Computed values

## a-Hf0.52Y0.24Ta0.13Ti0.11Ox
r²SCAN+rVV10 results
remark: a learned potential made the glass
density: 7.799 g/cm³
Young's modulus: 138 GPa
mean coordination of the cations: 6.35
mean bond length: 2.130 Å
formation energy: -3.64 eV/atom

## a-Te0.41Sb0.27Ge0.18Sn0.14
r²SCAN with HSE06's shift results
remark: a learned potential made the glass
refractive index at 1550 nm: 5.313

## a-Sn0.69In0.22Si0.09Ox
r²SCAN with HSE06's shift results
remark: a learned potential made the glass
refractive index at 633 nm: 2.045

## a-Se0.416As0.24Ge0.24S0.104
r²SCAN+D3 results
remark: a learned potential made the glass
formation energy: -0.104 eV/atom

## a-Ge0.44Se0.44Te0.12
r²SCAN with HSE06's shift results
remark: a learned potential made the glass
refractive index at 1550 nm: 3.429

## a-LaYOx (La:Y = 72:28)
r²SCAN with HSE06's shift results
remark: a learned potential made the glass
calculated Tauc gap: 4.94 eV
refractive index at 633 nm: 2.051

## a-Ta0.81Sr0.12Mg0.07Ox
r²SCAN+rVV10 results
remark: a learned potential made the glass
density: 7.282 g/cm³
Young's modulus: 89.7 GPa
mean coordination of the cations: 5.90
mean bond length: 2.069 Å
formation energy: -3.08 eV/atom

## a-Sn0.51Zn0.29Zr0.11In0.09Ox
r²SCAN results
remark: a learned potential made the glass
static dielectric constant: 16.0